Crystal	Symmetry	Method	C adsorption energy from a machine-learned potential (geometry optimized with that potential, not DFT) [eV]	CH3 adsorption energy from a machine learning potential (structure relaxed with that potential, not DFT) [eV]	E_ads(C) − E_ads(CH3) (ML potential energies and geometry, not DFT-relaxed) [eV]
(010)-oriented YRhSn2 surface	Cmcm, no. 63	learned potential, on a structure that it relaxed and DFT didn't	3.22	1.29	1.92